- MoTcO5 (P-62m): r²SCAN+U enthalpy of formation -1.62 eV per atom
- MgReN3 (Cmme): DFT-r2SCAN K0 105 GPa
- CdSnSb2 (P21/c): r²SCAN+rVV10 net magnetization 0.00 μ_B/atom
- Sc2Fe3Si3 (Cmmm): DFT-r2SCAN enthalpy of formation -0.54 eV per atom